According to DFT (r2SCAN), Ga on Hf's site near the interface of amorphous HfO2 on amorphous InGaZnO4 (1.7 Å into the amorphous HfO2 from interface 2, at a site bonded to 6 O) (remark: one site in one model; a metastable level in HSE06; involves a charge at which the stack's own anions bond to each other; the same calculation in HSE06 missed its lab check) has a thermodynamic transition level ε(+1/0) relative to the valence band maximum of amorphous InGaZnO₄ of 1.01 eV.